Calculated properties

compound  system  method  remark  result
amorphous In-Zn oxide (In:Zn = 1:3)  Zn atom (neighbours O at 1.95, 2.00, 2.14 and 2.19 Å; H at 1.65 Å; nearest metal Zn at 2.79 Å; 1.65 Å from the defect) at interstitial H (charge -1; as H on metal; nearest metals Zn at 1.7 Å, Zn at 1.8 Å, Zn at 2.4 Å, Zn at 3.0 Å and Zn at 3.3 Å)  LAK on r²SCAN geometries  such values missed their lab check; a learned potential made the glass; it may ionize in a larger cell; usually not the lowest form at this charge  ⁶⁷Zn quadrupole coupling constant (C_Q) 8.3 MHz; electric field gradient asymmetry parameter 0.53
amorphous indium gallium zinc oxide with an atomic ratio of In:Ga:Zn = 2:3:1  Zn atom (bonded to 5 O; 2.84 Å from the defect) at an O vacancy holding two H (charge +2; as one H on metal and a hydroxyl; the missing O was bonded to 1 In, 2 Ga and 1 Zn; nearest metals Ga at 1.8 Å, Ga at 2.3 Å, In at 2.4 Å, Zn at 2.8 Å and Ga at 3.4 Å)  r²SCAN  such values missed their lab check; a learned potential made the glass  ⁶⁷Zn quadrupole coupling constant (C_Q) 21.8 MHz; electric field gradient asymmetry parameter 0.89
amorphous indium gallium zinc oxide with an atomic ratio of In:Ga:Zn = 3:1:1  Zn atom (bonded to 5 O at 1.92 to 2.23 Å), defect-free, melt-quenched sample 7  HSE06 on r²SCAN geometries  such values missed their lab check; a learned potential made the glass  ⁶⁷Zn quadrupole coupling constant (C_Q) -29.0 MHz
amorphous indium gallium zinc oxide with an atomic ratio of In:Ga:Zn = 1:4:1  Zn atom (bonded to 4 O; 3.91 Å from the defect) at an O vacancy holding one H (charge -1; as H on metal; the missing O was bonded to 2 Ga and 1 Zn; nearest metals Ga at 1.5 Å, Ga at 1.5 Å, Zn at 2.1 Å, Zn at 3.5 Å and Zn at 3.6 Å)  r²SCAN  such values missed their lab check; a learned potential made the glass; metals trap two of the electrons, and in HSE06 such forms are almost never as stable as charge +1; the sign means little, as η is near 1  ⁶⁷Zn quadrupole coupling constant (C_Q) -13.6 MHz; electric field gradient asymmetry parameter 0.97
a-Ga-Zn-O (cation ratio Ga:Zn = 1:1)  Zn atom (bonded to 4 O; 3.49 Å from the defect) at an O vacancy (charge +2; the missing O was bonded to 1 Ga and 3 Zn; nearest metals Ga at 2.2 Å, Zn at 2.7 Å, Zn at 2.8 Å, Zn at 2.8 Å and Zn at 3.1 Å)  LAK on r²SCAN geometries  such values missed their lab check; a learned potential made the glass; includes a lasting rearrangement of the glass  ⁶⁷Zn quadrupole coupling constant (C_Q) 16.8 MHz
amorphous In-Zn oxide (In:Zn = 1:2)  Zn atom (bonded to 4 O; 3.89 Å from the defect) at an O vacancy holding one H (charge -1; as H on metal; the missing O was bonded to 4 Zn; nearest metals Zn at 1.7 Å, Zn at 1.8 Å, Zn at 2.3 Å, Zn at 3.2 Å and Zn at 3.4 Å)  LAK on r²SCAN geometries  such values missed their lab check; a learned potential made the glass; it may ionize in a larger cell; metals trap two of the electrons, and in HSE06 such forms are almost never as stable as charge +1; includes a lasting rearrangement of the glass  ⁶⁷Zn quadrupole coupling constant (C_Q) 10.7 MHz
a-In-Zn-O (cation ratio In:Zn = 1:5)  Zn atom (bonded to 3 O and 1 H; to 4 O without the defect; 1.89 Å from the defect) at an O vacancy holding one H (charge +1; as H on metal; the missing O was bonded to 4 Zn; nearest metals Zn at 1.9 Å, Zn at 1.9 Å, Zn at 2.1 Å, Zn at 2.6 Å and Zn at 3.2 Å)  HSE06 on r²SCAN geometries  such values missed their lab check; a learned potential made the glass  ⁶⁷Zn quadrupole coupling constant (C_Q) 26.3 MHz
a-In-Zn-O (cation ratio In:Zn = 1:1)  Zn atom (bonded to 3 O; to 4 O without the defect; 1.85 Å from the defect) at an O vacancy with one H 2.3 Å away (charge -1; as H on metal; the missing O was bonded to 1 In and 3 Zn; the metals nearest to the vacant site are In at 1.5 Å, Zn at 1.7 Å, Zn at 1.9 Å, Zn at 2.4 Å and Zn at 3.4 Å)  HSE06 on r²SCAN geometries  such values missed their lab check; a learned potential made the glass; it may ionize in a larger cell; metals trap two of the electrons, and in HSE06 such forms are almost never as stable as charge +1  ⁶⁷Zn quadrupole coupling constant (C_Q) 22.1 MHz
amorphous indium gallium zinc oxide with an atomic ratio of In:Ga:Zn = 2:1:3  Zn atom (bonded to 4 O; 3.25 Å from the defect) at interstitial H (charge -1; as a hydroxyl; nearest metals Zn at 2.4 Å, Ga at 2.4 Å, Zn at 2.4 Å, Zn at 2.7 Å and Ga at 3.1 Å)  r²SCAN  such values missed their lab check; a learned potential made the glass; it may ionize in a larger cell; metals trap two of the electrons, and in HSE06 such forms are almost never as stable as charge +1  ⁶⁷Zn quadrupole coupling constant (C_Q) 24.9 MHz; electric field gradient asymmetry parameter 0.34
amorphous indium gallium zinc oxide with an atomic ratio of In:Ga:Zn = 5:1:6  Zn atom (bonded to 4 O; 3.66 Å from the defect) at an O vacancy with one H 2.5 Å away (charge -1; as H on metal; the missing O was bonded to 3 In; the metals nearest to the vacant site are In at 1.9 Å, In at 2.2 Å, In at 2.4 Å, In at 2.5 Å and Ga at 3.6 Å)  HSE06 on r²SCAN geometries  such values missed their lab check; a learned potential made the glass; it may ionize in a larger cell; metals trap two of the electrons, and in HSE06 such forms are almost never as stable as charge +1; includes a lasting rearrangement of the glass  ⁶⁷Zn quadrupole coupling constant (C_Q) 15.0 MHz
amorphous indium gallium zinc oxide with an atomic ratio of In:Ga:Zn = 4:1:1  Zn atom (bonded to 5 O at 2.03 to 2.15 Å), defect-free, melt-quenched sample 7  HSE06 on r²SCAN geometries  such values missed their lab check; a learned potential made the glass  ⁶⁷Zn quadrupole coupling constant (C_Q) -18.8 MHz
a-Ga-Zn-O (cation ratio Ga:Zn = 2:1)  Zn atom (bonded to 4 O; 3.52 Å from the defect) at an O vacancy (charge +2; the missing O was bonded to 2 Ga and 2 Zn; nearest metals Ga at 2.1 Å, Zn at 2.2 Å, Ga at 2.4 Å, Ga at 3.5 Å and Zn at 3.5 Å)  HSE06 on r²SCAN geometries  such values missed their lab check; a learned potential made the glass; includes a lasting rearrangement of the glass  ⁶⁷Zn quadrupole coupling constant (C_Q) 25.5 MHz
a-Ga-Zn-O (cation ratio Ga:Zn = 1:2)  Zn atom (neighbours O at 1.95, 1.95 and 2.05 Å; H at 1.75 Å; nearest metal Zn at 2.86 Å; 1.75 Å from the defect) at interstitial H (charge -1; as H on metal; nearest metals Zn at 1.7 Å, Zn at 1.8 Å, Zn at 1.9 Å, Zn at 2.6 Å and Zn at 3.3 Å)  LAK on r²SCAN geometries  such values missed their lab check; a learned potential made the glass; usually not the lowest form at this charge  ⁶⁷Zn quadrupole coupling constant (C_Q) -21.5 MHz; electric field gradient asymmetry parameter 0.10
amorphous indium gallium zinc oxide with an atomic ratio of In:Ga:Zn = 1:2:1  Zn atom (bonded to 4 O; 3.91 Å from the defect) at an O vacancy holding one H (charge +1; as H on metal; the missing O was bonded to 2 In and 1 Ga; nearest metals Ga at 1.9 Å, In at 2.3 Å, In at 2.3 Å, Zn at 3.0 Å and In at 3.7 Å)  HSE06 on r²SCAN geometries  such values missed their lab check; a learned potential made the glass  ⁶⁷Zn quadrupole coupling constant (C_Q) -14.9 MHz
amorphous indium gallium zinc oxide with an atomic ratio of In:Ga:Zn = 1:1:4  Zn atom (bonded to 4 O; 2.96 Å from the defect) at an O vacancy (charge 0; the missing O was bonded to 3 Zn; nearest metals Zn at 1.6 Å, Zn at 1.7 Å, Zn at 2.1 Å, Zn at 3.0 Å and Zn at 3.0 Å)  HSE06 on r²SCAN geometries  such values missed their lab check; a learned potential made the glass  ⁶⁷Zn quadrupole coupling constant (C_Q) 14.3 MHz
amorphous In-Ga-Zn oxide (In:Ga:Zn = 5:1:3)  Zn atom (bonded to 5 O; 2.53 Å from the defect) at interstitial H (charge -1; as H on metal; nearest metals In at 1.8 Å, In at 2.0 Å, Zn at 2.5 Å, Zn at 2.7 Å and In at 2.9 Å)  LAK on r²SCAN geometries  such values missed their lab check; a learned potential made the glass; usually not the lowest form at this charge  ⁶⁷Zn quadrupole coupling constant (C_Q) -13.2 MHz